DFT results

Crystal	Space group	Case	Method	Remark	Result
cobalt	#194	random distribution of P on the Co sublattice, 12.0 for every 100 sites of the host lattice, starting from ferromagnetic order	r2SCAN on PBEsol geometries	this functional tends to overestimate metals' moments	average magnitude of the atomic magnetic moments 1.44 μ_B; maximum magnitude of the on-site magnetic moment 1.90 μ_B
AlN	P63mc	cleavage through a sheet of interstitial H in the (10-10) plane, wurtzite structure, 3.24 H per nm² or 1 per 2 primitive cells of the plane, neutral cell, cut between atomic planes 1.79 Å apart, with Al and N outermost on both sides	r2SCAN	-	rigid separation energy in the large-separation limit 5.414 J m-2
amorphous TiO2 film surface with an areal OH density of 4.1/nm²	-	reaction O-H* + MoCl5 → O-MoCl4* + HCl at a full inhibitor layer of aniline (bound by aniline + OH* → C6H6N* + H2O; 2.7 per nm²), less one molecule per cell,, simulation cell cross-section 1.46 nm²	HSE06-D3(BJ)//r2SCAN+rVV10	not checked against measurements; from a constrained structure, not a true saddle; one patch of a glass that a learned potential made; the products lie above the transition state	ETS − E(separated reactants) -1.63 eV; increase in TS energy caused by the inhibitor, relative to the uninhibited surface, each at its best site -0.51 eV
gaseous Ru(C4H6)(CO)2	-	name: (butadiene)dicarbonylruthenium	binary-encounter-Bethe (BEB) theory on Hartree-Fock orbitals with an ωB97M-V threshold	not checked against measurements; Hartree-Fock's electronic state may differ from DFT's	electron-impact ionization rate constant (Maxwellian EEDF, Te = 2 eV) 6.6e-16 m³/s; electron-impact ionization rate constant (Maxwellian EEDF, Te = 3 eV) 4.4e-15 m³/s; electron-impact ionization rate constant (Maxwellian EEDF, Te = 5 eV) 2.6e-14 m³/s; electron-impact ionization rate constant (Maxwellian EEDF, Te = 10 eV) 1.3e-13 m³/s